Computed values

According to DFT-HSE06, the (210) surface of rock-salt ZnO (space group Fm-3m) (ending in half a plane of ZnO over ZnO, from the bulk band edges) has a conduction band minimum below the vacuum level of 3.3 eV. In experiments on ZnO (P63mc), the electron affinity is 4.5 eV.
According to DFT-HSE06, the niocalite NbCa$_7$Si$_4$O$_{17}$F(11$\bar{1}$) surface (terminated by a half-occupied layer of O, with Ca beneath, from the bulk band edges) has a conduction band minimum below the vacuum level of 1.4 eV.
According to DFT-r2SCAN, the ZnCdGe$_2$P$_4$(001) surface (space group No. 82) (terminated by a half-occupied layer of P, with CdGe beneath, from the bulk band edges) has a conduction band minimum below the vacuum level of 4.2 eV.
According to r2SCAN+rVV10, the (210) surface of BaAg2Te2 (space group Pnma) (ending in Te over Te and Ba, from the bulk band edges) has a conduction band minimum below the vacuum level of 3.5 eV.
At the r2SCAN+rVV10 level, the InAgSeS(11$\bar{1}$) surface (space group No. 9) (Se-terminated, with In beneath, from the bulk band edges) shows a conduction band minimum below the vacuum level of 5.1 eV.
According to DFT-HSE06, a Ca₂ScTaN₄(111) slab (space group P2/m, No. 10) (terminated by 2 N, with Ca₂ScTa beneath, from the bulk band edges) has a conduction band minimum below the vacuum level of 2.8 eV.
At the DFT-HSE06 level, the zinc diazide(20$\bar{1}$) surface (space group No. 5) (terminated by a half-occupied layer of N, with N beneath, from the bulk band edges) shows a conduction band minimum below the vacuum level of 2.5 eV.
At the DFT-r2SCAN level, the AlInN$_2$(100) surface (space group No. 26) (AlN-terminated, with InN beneath, from the bulk band edges) shows a conduction band minimum below the vacuum level of 4.3 eV.
According to r2SCAN+rVV10, the C$_3$H$_4$KN$_7$O(10$\bar{1}$) surface (space group No. 4) (terminated by K (out of KH), with O, H (out of KH) and HN$_2$ beneath, from the bulk band edges) has a conduction band minimum below the vacuum level of 1.0 eV.
At the DFT-HSE06 level, the ZrP$_2$S$_8$(101) surface (space group No. 118) (terminated by a half-occupied layer of S, with P beneath, from the bulk band edges) shows a conduction band minimum below the vacuum level of 4.4 eV.
At the DFT-HSE06 level, the MnC₂O₄·2H₂O(001) surface (space group #15) (terminated by 2 O over CH₂, from the bulk band edges) shows a conduction band minimum below the vacuum level of 3.9 eV.
At the r2SCAN+rVV10 level, the (01-1) surface of C10H12CdN4O4 (space group P-1) (ending in H over H (out of CONH), C, H, CO (out of C3O), O (out of CONH), H, Cd and N, from the bulk band edges) shows a conduction band minimum below the vacuum level of 1.8 eV.
According to r2SCAN+rVV10, the SnY$_2$Se$_4$(30$\bar{1}$) surface (space group No. 12) (terminated by 2 Se, with Y beneath, from the bulk band edges) has a conduction band minimum below the vacuum level of 3.8 eV.
According to DFT-HSE06, the (100) surface of GaAl3O6 (space group P-1) (ending in 2 O over 2 Al, from the bulk band edges) has a conduction band minimum below the vacuum level of 3.4 eV.
According to DFT-HSE06, the vanadyl molybdate(101) surface (space group No. 85) (terminated by a half-occupied layer of O, with O, a half-occupied layer of O and Mo beneath, from the bulk band edges) has a conduction band minimum below the vacuum level of 5.2 eV.
According to DFT-HSE06, the Mg$_7$Cu$_2$O$_9$(12$\bar{2}$) surface (space group No. 2) (Mg7Cu2O9-terminated, with Mg7Cu2O9 beneath, from the bulk band edges) has a conduction band minimum below the vacuum level of 1.7 eV.